Simulation summary

CuMg2Y2(100) slab (Ibam, orthorhombic), 6.4 Å film
functional: r2SCAN
work function: 2.79 eV